formula  symmetry  case  method  largest lasting moment of a d shell in the paramagnet [μB]  largest instantaneous moment of a d shell [μB]
HfSiTi  No. 157  V_{Si}^0 center (next to 6 Hf and 3 Ti), 27 atoms per supercell  PBEsol+DMFT  0.166  1.646
As3CoIr4La2  No. 115  V_{Ir}^0 center (site 1 of 3), 30 atoms per supercell  PBEsol+DMFT  1.652  1.902